Simulation summary

r2SCAN+rVV10 gives the etch step (*Si)3Si• + SF6(g) → (*Si)3SiF + SF5(g) (the dangling bond taking F from SF6) on Si(111), with one H on each top Si atom (1.15 nm² cell) (remark: its k-points omit Γ, so the gap may be too wide) a highest occupied orbital energy of the initial slab on the absolute vacuum scale of -5.06 eV, a slab conduction band minimum (CBM) including surface states, relative to vacuum, before reaction of -3.96 eV and a slab HOMO energy vs. vacuum after reaction, with any gas-phase product removed of -5.25 eV.
r2SCAN+rVV10 gives the etch step (*O)3HfF + HF(g) → (*O)2HfF2···*OH (HF adding across the Hf-O back bond; Hf in place of the reacting Si atom) on hydroxylated (101) face of α-cristobalite (SiO$_{2}$) bearing 4.9 Q³ silanols per nm² (1.63 nm² slab model) a highest occupied orbital energy of the initial slab on the absolute vacuum scale of -8.24 eV, a slab conduction band minimum (CBM) including surface states, relative to vacuum, before reaction of -1.61 eV and a dipole change Δμ per cell along the outward surface normal (TS minus starting surface) of -0.09 e Å.